Simulation summary

an isolated system of two neutral bromine atoms (lowest-energy state found, with respect to the isolated atoms) was studied in scalar-relativistic MP2 (remark: not checked against measurements), where its V(r = 1.2 Å) equals 66.47 eV, its V(r = 1.3 Å) equals 42.88 eV, its V(r = 1.4 Å) equals 26.95 eV, its V(r = 1.5 Å) equals 16.29 eV, its V(r = 1.6 Å) equals 9.216 eV and its V(r = 1.8 Å) equals 1.604 eV.